compound, system, theory, remark, result
BH2OC(CH3)(CHC(CH3)(O)) adsorbed on Ni(111), -, rev-vdW-DF2, -, shortest B–Ni bond length between adsorbate and surface 1.99 Å; shortest H–Ni bond length between adsorbate and surface 1.60 Å; shortest C–Ni bond length between adsorbate and surface 1.99 Å; shortest O–Ni bond length between adsorbate and surface 1.99 Å; largest B-H bond length inside the adsorbate 1.34 Å; boron–oxygen bond length in the adsorbate 1.43 Å
"B2H6 on the bare (010) surface of orthorhombic NiSi (Pnma, b the shortest lattice parameter)", associative (non-dissociative) adsorption at 0.89 nm⁻², r²SCAN+rVV10, "the thin slab distorts; the surface is metastable, as it has a lower form; at best metastable, as a reacted form is lower in r2SCAN+rVV10; a bond of the surface opens", shortest bond from adsorbate B to surface Ni 2.14 Å; shortest bond from adsorbate H to surface Ni 1.58 Å; largest change in d(B–H) from the free to the adsorbed molecule 0.115 Å